[r2SCAN+rVV10] AlMe3 adsorbed on hydroxylated tetragonal SrTiO3(001), SrO-ended, with 3.3 OH that bridge two Sr and 3.3 lattice OH per nm², molecular adsorption, coverage 0.83 nm⁻² (remark: the real surface's reconstruction is left out; the surface is metastable, as it has a lower form; a bond of the surface opens): shortest bond from adsorbate C to surface Sr = 2.87 Å, shortest bond from adsorbate Al to surface O = 1.80 Å, largest Δd(Al-C) on adsorption = 0.063 Å